Simulation summary

PtNiSr₂O₆ (space group P3̄m1, No. 164), with the lattice vectors of Ba₂NiPtO₆ / mBEEF (remark: doubtful) / hole mass (harmonic mean over directions): 3.651 m_e